Within RPBE ΔSCF on r2SCAN+rVV10 geometries, a Br atom (in BBr2; bonded to B) of reacted BBr3 (split into BBr2 (on Cu) and Br (on Cu)) on bare Cu(111) (coverage 1.14 per nm²) (remark: its lab check passed, but had no case like this; other products may be lower) is found to have a core-level Br 3d5/2 binding energy (from the Fermi level, calibrated to one measured line) of 69.29 eV.